DFT results

bare Ru(0001), bis(ethylcyclopentadienyl)ruthenium adsorbed on a full inhibitor layer of (3-aminopropyl)triethoxysilane (bound by APTES → SiC9H22NO3* + ½ H2; 1.3 per nm²), 1.57 nm² cell | r2SCAN+rVV10 | shortest distance from the molecule's H to an inhibitor's H: 2.11 Å | height of the precursor's Ru above the undisturbed layer's top heavy atom: -0.5 Å | net Bader charge of the adsorbed molecule: -0.02 e
bare TiN(100), bis(ethylcyclopentadienyl)ruthenium adsorbed on a full inhibitor layer of p-toluidine (bound by toluidine → C7H8N* + ½ H2; 5.6 per nm²), 1.78 nm² cell | r2SCAN+rVV10 | shortest distance from the molecule's H to an inhibitor's H: 2.12 Å | height of the precursor's Ru above the undisturbed layer's top heavy atom: 4.0 Å | net Bader charge of the adsorbed molecule: 0.00 e
W(110) (clean surface), tetrakis(dimethylamido)hafnium adsorbed on a full inhibitor layer of tris(dimethylamino)(methyl)silane (bound by SiMe(NMe2)3 → SiC5H15N2* + C2H6N*; 1.3 per nm²), supercell area of 1.48 nm² | r2SCAN+rVV10 (remark: the inhibitors move aside, over an unknown barrier) | shortest distance from the molecule's H to an inhibitor's H: 2.22 Å | height of the precursor's Hf above the undisturbed layer's top heavy atom: 3.5 Å | net Bader charge of the adsorbed molecule: 0.00 e
Cu(111) (clean surface), tricarbonyl(trimethylenemethane)ruthenium adsorbed on a full inhibitor layer of butanoic acid (bound by nPrCOOH → C4H7O2* + ½ H2; 6.1 per nm²), less one molecule per cell,, supercell area of 1.48 nm² | r2SCAN+rVV10 | shortest distance from the molecule's H to an inhibitor's H: 2.22 Å | height of the precursor's Ru above the undisturbed layer's top heavy atom: 2.3 Å | net Bader charge of the adsorbed molecule: -0.01 e